We ran r²SCAN+rVV10 on orthorhombic Sr$_{2}$SnSe$_{5}$ [P2$_{1}$2$_{1}$2, orthorhombic] and found that its cohesive energy is 4.00 eV per atom.
We ran r²SCAN+rVV10 on YAl2 [Fd-3m] and found that its cohesive energy is 4.53 eV per atom.
We ran DFT-r2SCAN on LiGaO2 [Pna21] and found that its cohesive energy is 4.71 eV per atom.
When rock-salt CaO [Fm-3m] (on the r2SCAN structure) is calculated with AFQMC, the cohesive energy is 5.53 eV per atom. In experiments on it, the cohesive energy is 257 kcal/mol.
When NaV2O4 [C2/c] is calculated with DFT-r2SCAN, the cohesive energy is 5.63 eV per atom.
We ran r²SCAN+rVV10 on tetragonal PtHg$_{2}$ [P4/mmm, tetragonal] and found that its cohesive energy is 2.63 eV per atom.
When orthorhombic LaNiC$_{2}$ (lanthanum nickel carbide) [Amm2, orthorhombic] is calculated with r²SCAN+rVV10, the cohesive energy is 6.50 eV per atom.
We ran r²SCAN+rVV10 on orthorhombic KV$_{2}$O$_{4}$(IO$_{3}$)$_{3}$ [Ima2, orthorhombic] and found that its cohesive energy is 4.06 eV per atom.
When hcp zinc is calculated with DFT-r2SCAN, the cohesive energy is 1.46 eV per atom. When Zn (P63/mmc) is measured, the cohesive energy is 1.35 eV per atom (hcp).
We ran DFT-r2SCAN on monoclinic LiV$_{3}$O$_{8}$ (lithium trivanadate) [P2$_{1}$/m, monoclinic] and found that its cohesive energy is 5.70 eV per atom.
We ran DFT-r2SCAN on spinel nickel chromite [Fd$\bar{3}$m, cubic] and found that its cohesive energy is 5.33 eV per atom.
When CsCl-type PdAl (r2SCAN-optimized structure) is calculated with RPA, the cohesive energy is 4.29 eV per atom.
We ran r²SCAN+rVV10 on tetragonal TlS [I4/mcm] and found that its cohesive energy is 3.04 eV per atom.
We ran DFT-r2SCAN on Ca3Cr2Si3O12 [Ia-3d] and found that its cohesive energy is 6.14 eV per atom.
When orthorhombic YNiAl$_{2}$ [Cmcm, orthorhombic] is calculated with DFT-r2SCAN, the cohesive energy is 4.67 eV per atom.
When pyrite iron(II) disulfide is calculated with DFT-r2SCAN, the cohesive energy is 4.01 eV per atom. In the lab, it shows a cohesive energy of 1152.1 kJ/mol (298 K).
When α-SnO [P4/nmm] (on the r2SCAN structure) is calculated with AFQMC, the cohesive energy is 4.51 eV per atom. When SnO (P4/nmm) is measured, the cohesive energy is 833 kJ/mol (heats of formation).
We ran r²SCAN+rVV10 on AlB2-type zirconium diboride and found that its cohesive energy is 7.28 eV per atom. In experiments on it, the cohesive energy is 484.15 kcal/mol (derived from formation enthalpy at 298 K).
We ran RPA on hexagonal Pd2Ge [P-62m] (on the r2SCAN structure) and found that its cohesive energy is 4.23 eV per atom.
We ran r²SCAN+rVV10 on C15 RbBi$_{2}$ and found that its cohesive energy is 2.35 eV per atom.
When tetragonal LaCuOSe (lanthanum copper oxyselenide) [P4/nmm, tetragonal] is calculated with r²SCAN+rVV10, the cohesive energy is 5.73 eV per atom.
We ran DFT-r2SCAN on orthorhombic copper germanate and found that its cohesive energy is 4.62 eV per atom.
When orthorhombic Ba$_{2}$BiInSe$_{5}$ [Cmc2$_{1}$, orthorhombic] is calculated with DFT-r2SCAN, the cohesive energy is 3.82 eV per atom.
When orthorhombic LiClO$_{4}$ (lithium perchlorate) [Pnma, orthorhombic] (r2SCAN-optimized structure) is calculated with RPA, the cohesive energy is 2.62 eV per atom.
We ran DFT-r2SCAN on 1T-titanium diselenide and found that its cohesive energy is 4.54 eV per atom. Measurements on it find a cohesive energy of 4.49 eV per atom (heats of formation).
We ran DFT-r2SCAN on orpiment (arsenic(III) sulfide) and found that its cohesive energy is 3.07 eV per atom. Experiment gives As2S3 (phase not stated) a cohesive energy of 3.32 eV per atom (heats of formation).
When orthorhombic BaFe$_{2}$Se$_{3}$ [Pnma, orthorhombic] is calculated with r²SCAN+rVV10, the cohesive energy is 4.45 eV per atom.
We ran r²SCAN+rVV10 on EuMg2Sb2 [P-3m1] and found that its cohesive energy is 3.23 eV per atom.
We ran DFT-r2SCAN on orthorhombic TlHgCl$_{3}$ [Pnma, orthorhombic] and found that its cohesive energy is 2.27 eV per atom.
We ran r²SCAN+rVV10 on Heusler Ni2TiGa [Fm-3m] and found that its cohesive energy is 5.01 eV per atom.
When chalcopyrite AgGaS2 [I-42d] is calculated with DFT-r2SCAN, the cohesive energy is 3.52 eV per atom.
When rhombohedral LuFe$_{2}$O$_{4}$ [R$\bar{3}$m, rhombohedral] is calculated with DFT-r2SCAN, the cohesive energy is 5.91 eV per atom.